Simulation summary

Compound  Case  Theory  Remark  Result
Mg on Hf's site near the interface of amorphous HfO2 on amorphous InGaZn4O7  0.7 Å into the amorphous HfO2 from interface 1, at a site bonded to 5 O  HSE06  one site in one model; a metastable level; not converged with the cell's size; this method missed its lab check  transition level above valence band of amorphous InGaZn4O7 (-1/-2) 1.51 eV; transition level below conduction band of amorphous InGaZn4O7 (-1/-2) 0.96 eV; transition level above valence band of amorphous HfO2 (-1/-2) 1.24 eV; transition level below conduction band of amorphous HfO2 (-1/-2) 4.31 eV
oxygen interstitial near the heterointerface of an amorphous Al₂O₃ film on amorphous InGaZn₄O₇  6.4 Å from interface 2 in a-InGaZn₄O₇, bonded to 3 In for q = 0 and to 3 In for q = -2  TASK  one site in one model; the glass itself may hold the carrier; includes a wider rearrangement of the stack; the defect moves or rebonds away from this site; not converged with the cell's size; its depth differs with its charge; the same calculation in HSE06 missed its lab check  transition level above valence band of amorphous InGaZn4O7 (0/-2) 0.82 eV